Computed values

C6H12Li2O12S2 in P-1; hybrid DFT (HSE06); calculated electronic band gap: 4.3 eV
CaCu2Sn2 in C2/m; DFT (r2SCAN); density of states at the Fermi energy: 0.34 per eV per atom
HfTi2Ni4As4 in Pm; DFT (r2SCAN); mean net atomic charge of Hf from Bader analysis: 1.67 e; mean net atomic charge of Ti from Bader analysis: 1.44 e; mean net atomic charge of Ni from Bader analysis: -0.18 e; mean net atomic charge of As from Bader analysis: -0.96 e
Ca4Pd3Pt in P4/mmm; DFT (r2SCAN); E_f: -0.7 eV/atom